DFT results

* Nb (Im-3m), Sc_Nb: GGA-PBEsol (remark: this method makes the host too soft in shear; a doubtful electronic state; this method missed its lab check) slope of the formation energy with tensile biaxial strain in the (110) plane -19 meV/%, slope of the formation energy with tensile strain under uniaxial stress along [100] -12 meV/%